First-principles data

[r²SCAN with HSE06 band edges] monoclinic Ge2SiO6 in C2/c, F_O center, Wyckoff position 8f (0.1, 0.17, 0.16): transition level above valence band (+1/0) = 3.60 eV, transition level below conduction band (+1/0) = 2.30 eV, transition level above valence band (0/-1) = 4.12 eV, transition level below conduction band (0/-1) = 1.78 eV